1. WN2 in P63/mmc, -2.4% uniaxial strain along [0001]: DFT (PBE) (remark: without LO-TO splitting) highest optical phonon frequency at Γ 1180 cm⁻¹
2. SSeZr, 2D slab: PBEsol+SOC EA 5.36 eV
3. alpha-PbO2-type germanium dioxide: DFT (PBE) transverse elastic wave velocity in the polycrystal 4.480 km s⁻¹, ΘD (elastic) 695.4 K; vs measured: GeO2 (amorphous): Debye temperature 309 K (low-temperature limit); GeO2 (rutile, P42/mnm): transverse speed of sound 4.902 km/s (293 K, Hill average of single-crystal elastic constants, ultrasonic pulse)
4. Fe-Pt-Co compound Fe₉Pt₂Co in P4/mmm, no. 123: EAM (force field) lowest q = 0 optical phonon frequency ν_opt (minus sign if imaginary) 102.1 cm⁻¹